Calculated properties

crystal, system, theory, remark, heat of reaction at 298 K (ΔH) [eV]
reaction Ru(C6H6)(chd)(g) + 1/2 O2(g) → Ru(s) + 2 C6H6(g) + H2O(g), "chd: 1,3-cyclohexadiene", CCSD(T) with measured sublimation enthalpies, -, -3.37
reaction MoO2(acac)2(g) + 3 H2O(g) → Mo(s) + 1/2 C2H4(g) + 9 HCHO(g), acac: acetylacetonate, ωB97M-V with measured sublimation enthalpies, this method missed its lab check, 9.74